Calculated properties

formula & space group & theory & length of lattice vector a [angstrom] & c [angstrom] & ρ_calc [g/cm^3] & mean nearest-neighbour (NN) spacing [angstrom] & shortest P nearest-neighbour distance [angstrom] & distance from phosphorus to the furthest atom in its first coordination sphere [angstrom] \\
\hline
In₄Al₃P₅As₂ & R3m, no. 160 & HSE06 & 4.079 & 70.08 & 4.168 & 2.454 & 2.358 & 2.562 \\